First-principles data

1. InGaZnO4 in the amorphous phase, O atom (bonded to 2 In and 1 Ga; 2.71 Å from the defect) at an O vacancy (charge +2; the missing O was bonded to 2 In and 1 Zn; nearest metals In at 2.2 Å, Ga at 2.4 Å, Zn at 2.7 Å, Ga at 3.0 Å and In at 3.0 Å): LAK on r2SCAN geometries (remark: such values missed their lab check; a learned potential made the glass) ¹⁷O quadrupole coupling constant (C_Q) 4.15 MHz
2. Be + Ru system (two neutral atoms in free space), state: lowest found, ratio: interaction energy / unscreened nuclear repulsion energy: scalar-relativistic r2SCAN (remark: not checked against measurements) φ(r = 0.9 Å) 0.0165, φ(r = 1 Å) 0.0110, φ(r = 1.1 Å) 0.00724, φ(r = 1.2 Å) 0.00463, φ(r = 1.3 Å) 0.00285, φ(r = 1.4 Å) 0.00133
3. substitutional Ge on the Sn site in freestanding 1T-SnS2 monolayer: dielectric-dependent range-separated hybrid r2SCAN (remark: the defect holds the carrier little better than the perfect sheet does; one charge is never the lowest in HSE06 (negative U); such values missed their lab check) (1+/0) thermodynamic transition level above the valence band edge 0.40 eV, (1+/0) thermodynamic transition level below the conduction band edge 3.19 eV, absolute (+1/0) transition level (vacuum level = 0) -7.63 eV
4. gas-phase reaction SnMe2F2 → SnMeF2 + Me: ωB97M(2)//PBE0-D3(BJ) bond dissociation enthalpy, ΔH_298 295.0 kJ/mol
5. amorphous In-Ga-Zn-O (In:Ga:Zn = 2:1:2), O atom (bonded to 2 In, 1 Ga and 1 Zn; 3.92 Å from the defect) at interstitial H (charge +1; as a hydroxyl; nearest metals In at 2.5 Å, Zn at 2.7 Å, In at 2.8 Å, Ga at 2.9 Å and In at 3.1 Å): r²SCAN (remark: not checked against measurements; a learned potential made the glass; without the cell's charged background, about 0.2 eV higher per unit of positive charge; with the core hole its sign may differ) initial-state O 1s core-level binding energy shift relative to the O average in the defect-free film 0.39 eV, defect-induced initial-state shift in the O 1s binding energy of the same atom 0.01 eV
6. reaction Ta(N(CH3)2)2(NH)* → Ta(N(CH3)2)2* + NH* on N-terminated ε-TaN(10-11): r2SCAN+rVV10//rev-vdW-DF2 (remark: the same calculation in rev-vdW-DF2 missed its lab check; the saddle has no imaginary mode on a rigid slab; the barrier may be too low, as DFT didn't follow the whole path) activation energy from the adsorbed reactant 1.36 eV
7. w-GaN with mutually compensating cation and nitrogen vacancies (2.08% and 2.08% of the respective sublattices), unstrained Ga47N47 supercell: LDA (remark: the gap is narrow, which makes responses unsure) static k value perpendicular to the c-axis at fixed strain 10.24, low-frequency dielectric constant for E ∥ c, clamped cell 11.26
8. HfO2 (Pca2_1), Mo in an interstitial position: HSE06 (remark: a lower state may be missing; this method missed its lab check on levels) zero-phonon energy for hole capture at a centre of charge +1 3.43 eV, relaxation energy for hole capture in charge state +1 0.90 eV, average phonon energy for hole capture in charge state +1 57 meV, classical barrier for nonradiative hole capture in charge state +1 1.78 eV, PL band maximum ħω_max for radiative capture of a VBM hole in charge state +1 2.53 eV, PL FWHM (300 K, hole capture, initial charge +1) 0.60 eV
9. the aqueous cleavage of the Si-Ge bond of SiH(GeH3)F-GeH3 (a cluster model of SiGe) by F⁻, 3 further explicit waters, etchant at 1 mol/L, associative path: PBE0-D3(BJ)/SMD//B3LYP-D4 (remark: this method missed its lab check; no saddle was found, so a constrained structure stands in for it; in ωB97M-V/SMD it lies below a neighboring minimum, so is no barrier from that side) ΔG of TS1 for Si-F bond formation at 25 °C with respect to the separate reactants 32.2 kJ/mol
10. LuPtGe (Pnma), r2SCAN-relaxed structure, b < a < c: LAK + Boltzmann transport with a constant mean free path (remark: the same calculation in r2SCAN missed its lab check; so anisotropic that a polycrystal's value can lie far from the mean) effective carrier density derived from the magnitude of the averaged Hall coefficient at 295 K 2.65 ×10²² cm⁻³, carrier Hall mobility normalised to a mean free path of 1 nm at 295 K 1.34 cm² V⁻¹ s⁻¹
11. amorphous In-Ga-Zn oxide (In:Ga:Zn = 2:3:1), O atom (neighbours Ga at 1.83 Å (which has 4 O), Ga at 1.96 Å (4 O), Ga at 2.00 Å (5 O); 2.84 Å from the defect) at an O vacancy (charge +1; the missing O was bonded to 1 In and 2 Ga; nearest metals Ga at 1.9 Å, In at 2.6 Å, Ga at 2.8 Å, In at 3.2 Å and Ga at 3.5 Å): HSE06 on r2SCAN geometries (remark: a learned potential made the glass; it may ionize in a larger cell; this form is never the stable one in HSE06) s-channel spin population in the atom's projector augmented-wave sphere 0.010 electrons, p-electron spin moment of the atom within its PAW sphere 0.035 electrons
12. amorphous Si3N4 with 4.3 NH2 and 4.3 NH per nm², reaction [C6H4N3]* + Hf(NMe2)4 → NMe2* + [C6H4N3]Hf(NMe2)3 (Hf(NMe2)4 = tetrakis(dimethylamido)hafnium) at a full inhibitor layer of benzotriazole (bound by benzotriazole + NH2* → C6H4N3* + NH3; 3.4 per nm²), 1.16 nm² cell, gas at 10 Pa: transition-state theory on optB88-vdW//r2SCAN+rVV10 (remark: not checked against measurements; from a constrained structure, not a true saddle; its edge-sharing tetrahedra may be unusually reactive; one patch of a glass that a learned potential made; the final products' energy is unknown; the slab has a lower form; with estimated vibrations) log10 of the net rate per site in s⁻¹ at 150 °C, for this reaction in the absence of competing ones -34.2, log10 of the net rate per site in s⁻¹ at 250 °C, for this reaction in the absence of competing ones -29.0, log10 of the net rate per site in s⁻¹ at 350 °C, for this reaction in the absence of competing ones -25.4
13. AlN (P6_3mc), cleavage fracture along a (10-10) sheet of He_i defects, wurtzite phase, He areal density 1.62 nm⁻², i.e. 1 per 4 in-plane primitive cells, no net charge, cleavage between atomic layers separated by 1.79 Å, mixed Al/N termination on each side: PBEsol on rescaled r2SCAN geometries (remark: not checked against measurements) rigid ΔW_sep per He atom (doped minus pure crystal) -0.73 eV, rigid-block cohesive strength estimated at the separation of maximum traction in r2SCAN 40.7 GPa, relative change in peak traction compared with the pure crystal, estimated at the r2SCAN peak opening -3.2 %
14. Mg-doped polar orthorhombic Hf0.5Zr0.5O2 (Pca2₁) with Mg on 3.12% of cation sites and charge-compensating vacancies on 1.56% of O sites, zero external stress, random alloy modelled by one Zr16Hf15MgO63 SQS: GGA-PBEsol (remark: not checked against measurements) lattice parameter a 5.234 Å, cell parameter b 5.033 Å, c lattice parameter 5.068 Å
15. gas-phase EI fragmentation pathway W(PF3)3 + e⁻ → [W(PF3)2]⁺ + PF3 + 2e⁻: PBE0-D3(BJ)//ωB97X-D3(BJ) (remark: not checked against measurements; a ground state's spin is unsure) thermochemical onset at 0 K 10.06 eV
16. Si-transfer step from adsorbed SiSiSi to the Ru(0001) surface, SiSiSi* → Si2* + Si*: rev-vdW-DF2 Si–Si distance at the transition state (breaking bond) 4.24 Å, abs(ν_imag) at the TS, rigid slab 22 cm⁻¹, net QTAIM charge on the adsorbate in the transition state 1.01 e, ZPE correction to E_a,fwd 0.01 eV
17. Zr5CdPb3 (P6_3/mcm), at the r2SCAN equilibrium geometry: r2SCAN+SOC + Boltzmann transport with a constant relaxation time (remark: the same calculation in r2SCAN missed its lab check on Hall coefficients for a constant mean free path; so anisotropic that a polycrystal's value can lie far from the mean) normal Hall coefficient at 295 K (low field along a, negative for n-type conduction) -5.83 ×10⁻¹⁰ m³/C, R_H (ordinary, B → 0, B ∥ c, T = 295 K, negative if electron-like) 12.2 ×10⁻¹⁰ m³/C, direction-averaged initial slope dρ_H/dB of the ordinary Hall resistivity at 295 K (negative if electron-like) 0.180 ×10⁻¹⁰ m³/C
18. a (001) superlattice of anatase TiO2 and SiO2, 2 and 2 cation planes in turn, stress-free, space group P21/m: GGA-PBEsol (remark: not checked against measurements) theoretical band gap 2.2 eV
19. polar orthorhombic (Pca21) Hf0.75Zr0.25O2, zero stress, single Hf24Zr8O64 SQS cell, homogeneous polarization switching with polar and spacer layers interchanged: GGA-PBEsol (remark: not checked against measurements) spontaneous polarization P_s (half the switched charge along c) 54.4 μC/cm2
20. α-quartz SiO2(0001) slab at a geminal hydroxyl coverage of 9.7 OH/nm², etch step (*O)2Si(OH)2 + H2O(g) + H2O(g) → (*O)Si(OH)3 + *OH + H2O(g) (H2O breaking the Si-O back bond, with a second H2O as the proton's relay), supercell cross-section 1.44 nm²: HSE06-D3(BJ)//r2SCAN+rVV10 (remark: not checked against measurements) energy change on co-adsorbing the two unreacted molecules (negative means bound) -1.09 eV, ΣE(isolated products) − ΣE(isolated reactants) 0.94 eV, rxn energy (sep. reactants → sep. products, best site found) 0.19 eV, E(adsorbed products) − E(separated reactants) 0.35 eV
21. amorphous In-Ga-Zn oxide (In:Ga:Zn = 2:2:1), O atom (bonded to 1 In, 1 Ga and 1 Zn at 1.82 to 2.24 Å), defect-free, quenched sample 1: r2SCAN with semicore states (remark: such values missed their lab check; a learned potential made the glass) ¹⁷O quadrupole coupling constant (C_Q) 6.46 MHz
22. gaseous Mo(NH2)4: ωB97M-V//PBE0-D3(BJ) multiplicity (2S + 1) of the ground state 1
23. unpassivated silicon (100) in the p(2×2) tilted-dimer structure, C atom (in C4F6, which has no bond to the surface; bonded to F and 2 C; one of 2 alike) of reacted octafluorocyclobutane (split into C4F6 (with no bond to the surface) and 2 × F (on Si)), at a coverage of 0.85/nm²: r2SCAN ΔSCF on r2SCAN+rVV10 geometries (remark: not checked against measurements; other products may be lower; less sure, as electrons probably drifted into a level that the hole pulls down) core-level C 1s binding-energy shift (relative to C bonded to 2 F and 2 C in gaseous C4F8) -3.55 eV, final-state (screening) part of the C 1s shift (relative to C bonded to 2 F and 2 C in gaseous C4F8) -1.65 eV
24. amorphous In-Zn-O with In:Zn = 5:1, O atom (bonded to 4 In; 2.52 Å from the defect) at an O vacancy holding two H (charge 0; as two H on metals; the missing O was bonded to 3 In; nearest metals In at 2.0 Å, In at 2.1 Å, In at 2.3 Å, In at 2.8 Å and In at 3.3 Å): LAK on r2SCAN geometries (remark: such values missed their lab check; a learned potential made the glass) ¹⁷O quadrupole coupling constant (C_Q) 1.80 MHz
25. gas-phase reaction CH3CH2OH + Si(NH2)4 → NH3 + Si(NH2)3(OCH2CH3), second reactant: a molecular model of an amino group; surface modeled: silicon nitride: PBE0-D3(BJ)//ωB97X-D3(BJ) (remark: not checked against measurements) 298 K activation enthalpy for the singlet channel measured from the separated-reactant asymptote 55.8 kJ/mol
26. HF adsorbed on Ir(211) precovered with 3.7 N per nm², 1.09 nm² cell: rev-vdW-DF2 F–H bond length in the adsorbate 0.95 Å
27. first intermediate in the aqueous cleavage of the Mo-O bond of MoO2(OH)-OMoO2OH (a cluster model of MoO3) by H2O2 (keeping its O-O bond), 3 further explicit waters, etchant at 1 mol/L, a path on which the metal first binds the new group; at this point: with the bond whole and a new group other than water on the metal: ωB97M-V/SMD//B3LYP-D4 Mo-O Wiberg bond order (bond to the leaving group) 0.81, IAO net charge q(Mo) of the central atom 1.93 e, IAO charge on the leaving O -0.82 e
28. amorphous In2O3, O atom (of a hydroxyl; neighbours In at 2.14 Å (which has 6 O), In at 2.17 Å (6 O), In at 2.20 Å (5 O); H at 1.044 Å; 1.04 Å from the defect) at interstitial H (charge +1; as a hydroxyl; nearest metals In at 2.5 Å, In at 2.6 Å, In at 2.7 Å, In at 2.7 Å and In at 2.7 Å): HSE06 ΔSCF on r2SCAN geometries (remark: a learned potential made the glass; without the cell's charged background, about 0.2 eV higher per unit of positive charge) O 1s core-level binding energy shift relative to the O average in the defect-free film 1.02 eV
29. surface reaction Ni(CH2CHCH2)2_ads → Ni(CH2CHCH2)_ads + CH2CHCH2_ads at the Al/Ni-terminated (110) surface of NiAl: harmonic transition-state theory on rev-vdW-DF2 (remark: this method missed its lab check on barriers) decadic logarithm of the forward rate coefficient in s⁻¹ at 200 °C 11.9, decadic logarithm of the forward rate coefficient in s⁻¹ at 300 °C 12.2, decadic logarithm of the forward rate coefficient in s⁻¹ at 400 °C 12.5, log10 of the reverse rate coefficient in s⁻¹ per surface site at 300 °C, for unit coverages of the reacting species 7.1, log10 of the reactive uptake coefficient per gas-surface collision at T = 300 °C 0.0
30. β-Ga2O3 (C2/m), B on Ga's site, tetrahedral Ga site, neutral, B relaxed off the site, 1e20 defects/cm³, averaged over directions: r2SCAN + T-matrix and Boltzmann transport (remark: this method missed its lab check) 200 K lattice thermal conductivity 25.1 W/(m K), 400 K lattice thermal conductivity 12.0 W/(m K), 600 K lattice thermal conductivity 8.01 W/(m K)
31. the aqueous cleavage of the Si-O bond of Si(OH)3-OAl(OH)3⁻ (a cluster model of a silicate of Al) by OH⁻, 3 further explicit waters, etchant at 1 mol/L, associative path: LC-ωPBE-D3(BJ)/SMD//B3LYP-D4 (remark: this method missed its lab check; in ωB97M-V/SMD it lies below a neighboring minimum, so is no barrier from that side; continuum solvation is poor at so high a charge; includes the metal's uptake of water; the metal may hold too few waters; forms with a further bridge, which can be much lower, were left out) Gibbs free energy of the second transition state (H transfer) relative to the separated reactants at 25 °C 73.3 kJ/mol, TS3 free energy vs. free reactants (Si-O bond rupture, 25 °C) 81.7 kJ/mol
32. dissociative electron attachment to gas-phase AlCl2(NiPr2) forming NiPr2⁻ and AlCl2: B2GP-PLYP-D3(BJ)//ωB97X-D3(BJ) (remark: not checked against measurements) thermochemical onset at 0 K 3.23 eV